compound, space group, case, functional, remark, result
tetragonal TaNi9Sb2, P4/mmm, "W atom occupying a Ta lattice site, substitution level 1/4", DFT-LDA, doubtful: it includes the strain energy of another functional's geometry, substitutional energy 1.38 eV
orthorhombic Y2Cu4GaAl3, C222, "Zn atom occupying an Al lattice site (4-fold site), substitution level 1/9", r²SCAN, -, DOS near EF (about ±0.4 eV) 0.465 states/eV per atom
MgY2Au, -, "(110) film, about 8 Å thick", HSE, -, computed electronic band gap 0.00 eV
ThCr2Si2-type NpFe2Ge2, -, -, TM, -, magnetic moment per atom 0.59 μ_B/atom
(100)-oriented orthorhombic RhGeTe surface, Pbca, 9.5 Å slab, HISS, -, valence band maximum below the vacuum level 5.35 eV
orthorhombic GdSI, Pmmn, -, HSEsol, doubtful, average electron effective mass 0.69 m0
(100)-oriented orthorhombic HgZn4Te5 surface, Imm2, 6.5 Å slab, HSE03, -, electron affinity 3.43 eV
(100)-oriented orthorhombic MgPb4S4Se surface, Imm2, 8.1 Å slab, GGA-PBEsol, -, γ_surf 0.45 J/m²
P-Ti3AlC, -, -, vdW-DF3-opt2, -, DOS near EF (about ±0.4 eV) 0.687 states/eV per atom
monoclinic Sr4PdAu3Zn4, Pm, -, GGA-PBEsol, -, DOS near EF (about ±0.4 eV) 0.542 states/eV per atom; Hill shear modulus 21.29 GPa; modulus of elasticity (Hill average) 56.92 GPa; highest Gamma-point phonon wavenumber of the calculated cell 155.0 cm⁻¹; formation energy referenced to the Pnma phases of SrPdZn and SrAuZn 1.098 meV/atom; Poisson's ratio νH in the Hill approximation 0.337
monoclinic W3Mo2Ge2Si8, C2/m, "In atom occupying a Ge lattice site, substitution level 1/6", HSE, -, DOS near EF (about ±0.4 eV) 0.127 states/eV per atom
rhombohedral SrTa3O6, R3m, "W atom occupying a Ta lattice site, substitution level 1/15", r2SCAN+SOC, -, DOS near EF (about ±0.4 eV) 0.370 states/eV per atom
cubic NbNi5, F-43m, -, HISS, -, DOS near EF (about ±0.4 eV) 0.423 states/eV per atom
hexagonal VIr3, P63/mmc, -, MS-B86bl, -, DOS near EF (about ±0.2 eV) 0.375 states/eV per atom
Ru4Ni3, C2/m, "(001) surface, 15.2 Å film", DFT-LDA, -, computed electronic band gap 0.00 eV
tetragonal Pb6SSe3Te2, P4mm, "neutral antisite S on the Se sublattice (site 3 of 3), 24-atom simulation cell", rev-vdW-DF2, -, computed largest Eg near the Fermi energy 0.483 eV; computed energy gap between occupied and unoccupied states 0.483 eV
tetragonal AgGa6Sn, P4/mmm, "Cu atom occupying an Ag lattice site, substitution level 1/4", GGA-PBEsol, -, substitutional energy 0.18 eV
tetragonal Mg2AgGaS4, I-42m, "P atom occupying a S lattice site, substitution level 1/16", HLE17, -, net spin magnetic moment per cell 0.993 μ_B; maximum atom-resolved spin moment 0.353 μ_B
orthorhombic Au12CuIn3, Amm2, "neutral Au vacancy (site 1 of 7), pure-element reservoirs, 32-atom supercell", vdW-DF3-opt1, doubtful: it includes the strain energy of another functional's geometry, ΔEf 0.65 eV
Ba2RhPdGa, P4/nmm, "(100) surface, 8.9 Å film", HSE12, -, computed electronic band gap 0.00 eV
orthorhombic CaSn2S4, Ama2, "Bi atom occupying a Sn lattice site (4-fold site), 6.25% Bi doping", HSE, -, computed largest Eg near the Fermi energy 1.209 eV; computed energy gap between occupied and unoccupied states 0.000 eV
WOI3, P42/mnm, "neutral O interstitial, 40-atom cell, from the pure elements", rVV10, -, ΔEf -1.52 eV
trigonal Hf5Se9Te, P3m1, -, rMS-RPBEl, -, DOS near EF (about ±0.4 eV) 0.175 states/eV per atom
monoclinic Hg2AlIn7Sb8Te2, Pm, -, r²SCAN, -, In–neighbour distance averaged over the 4 closest atoms 2.832 Å; Al–neighbour distance averaged over the 4 closest atoms 2.723 Å
BaMgAl2Si, Imm2, -, GGA-PBEsol, -, computed electronic band gap 0.00 eV
trigonal In3GaSe2S2, P3m1, "Zn atom occupying an In lattice site (site 4 of 6), substitution level 1/18", r2SCAN+D3(BJ)-ATM, -, substitutional energy 0.81 eV
orthorhombic TiV2Mn, Immm, -, r²SCAN, -, DOS near EF (about ±0.2 eV) 0.997 states/eV per atom; Fermi-surface average of vF 2.941 10⁵ m/s; Hill shear modulus 46.72 GPa; modulus of elasticity (Hill average) 129.6 GPa; Poisson's ratio νH in the Hill approximation 0.387; longitudinal acoustic velocity (polycrystalline average) 6.269 km/s
HP-clinoenstatite magnesium metasilicate, -, "H atom occupying an O lattice site (4-fold site), substitution level 1/24", GGA-PBEsol, -, net spin magnetic moment per cell 1 μ_B; maximum atom-resolved spin moment 0.133 μ_B
orthorhombic Mo3NiB3, Cmcm, "Nb atom occupying a Mo lattice site (15-fold site), substitution level 1/18", HSE, -, substitutional energy -0.78 eV
tetragonal TiPd, P4/mmm, "Co atom occupying a Pd lattice site, substitution level 1/16", GGA-PBEsol, -, DOS near EF (about ±0.4 eV) 1.149 states/eV per atom
monoclinic AuCu2In4, C2/m, -, r²SCAN, -, computed electronic band gap 0.00 eV
IrCo2Ni, -, "(11-20) film, about 8 Å thick", HISS, -, computed electronic band gap 0.00 eV